Simulation summary

Within DFT (r2SCAN), BaGe4O9 [P321] is found to have a highest phonon frequency ω_max of 921 cm-1, a mean phonon frequency of 405 cm-1, a ΘD from the first moment of the phonon DOS of 778 K, a largest phonon band gap of 70 cm-1, a zero-point energy of 75.4 meV atom⁻¹ and a heat capacity per unit mass at constant volume and 298 K of 0.437 J g⁻¹ K⁻¹.

MgFeV(P2O7)2 [P1] was studied in r2SCAN+U, where its highest phonon frequency ω_max equals 1264 cm-1, its highest LO phonon frequency at Γ equals 1262 cm-1, its mean phonon frequency equals 514 cm-1, its ΘD from the first moment of the phonon DOS equals 985 K, its largest phonon band gap equals 131 cm-1 and its zero-point energy equals 95.5 meV atom⁻¹.

CuMgScSe3 [Cmcm] was studied in DFT (r2SCAN), where its highest phonon frequency ω_max equals 300 cm-1, its highest LO phonon frequency at Γ equals 300 cm-1, its mean phonon frequency equals 142 cm-1, its ΘD from the first moment of the phonon DOS equals 273 K, its largest phonon band gap equals 0 cm-1 and its zero-point energy equals 26.5 meV atom⁻¹.

Within DFT (r2SCAN), melilite-type Y2Be2SiO7 is found to have a highest phonon frequency ω_max of 1104 cm-1, a highest LO phonon frequency at Γ of 1101 cm-1, a mean phonon frequency of 486 cm-1, a ΘD from the first moment of the phonon DOS of 932 K, a largest phonon band gap of 57 cm-1 and a zero-point energy of 90.3 meV atom⁻¹.

Within r2SCAN+rVV10, HgZnTe2 [R3m] is found to have a highest phonon frequency ω_max of 190 cm-1, a highest LO phonon frequency at Γ of 190 cm-1, a mean phonon frequency of 104 cm-1, a ΘD from the first moment of the phonon DOS of 200 K, a largest phonon band gap of 0 cm-1 and a zero-point energy of 19.3 meV atom⁻¹.

Within DFT (r2SCAN), Ag2TeO4 [C2/m] (remark: may be too low, without LO-TO splitting) is found to have a highest phonon frequency ω_max of 736 cm-1.

BiO2 [P4_2/mnm] was studied in DFT (r2SCAN) (remark: has imaginary modes; may be too low, without LO-TO splitting), where its highest phonon frequency ω_max equals 449 cm-1.

Within DFT (r2SCAN), Ba2PdCrO6 [P-3m1] (remark: has imaginary modes; may be too low, without LO-TO splitting) is found to have a highest phonon frequency ω_max of 661 cm-1.